Calculated properties

DFT-r2SCAN gives Zr3VP4 [P3m1] a cell volume per atom of 17.4 A^3/atom.
SOGGA gives InPd [Pm-3m] (+0.75% uniaxial strain along [111]) a cell volume per atom of 17.0 A^3/atom.
DFT-r2SCAN gives CdZn2Te3 [Cc] (-0.75% biaxial strain in the (001) plane) a cell volume per atom of 30.3 A^3/atom.
DFT-r2SCAN predicts that Sr2Ca4TeS5 [C2] has a cell volume per atom of 26.1 A^3/atom.
DFT-PBEsol predicts that Ga4InP3Sb2 [R3m] has a cell volume per atom of 24.4 A^3/atom.
rVV10 predicts that TiHf2S4Se2 [Cm] has a cell volume per atom of 22.8 A^3/atom.
PET-OMAD-S (machine-learned potential) gives AlB3Sb2As2 [Cm] a cell volume per atom of 17.8 A^3/atom.
HISS+SOC predicts that SnHgAg2S2Te2 [Fmm2] has a cell volume per atom of 28.8 A^3/atom.
DFT-PBEsol gives La2SrSe2F4 [I4/mmm] a cell volume per atom of 18.6 A^3/atom.
DFT-r2SCAN gives GaB4P4Sb [Imm2] a cell volume per atom of 14.4 A^3/atom.
r2SCAN-L predicts that Hf2InC [R3m] has a cell volume per atom of 17.6 A^3/atom.
DFT-r2SCAN gives Ti2ZrScSb2 [I4mm] a cell volume per atom of 20.7 A^3/atom.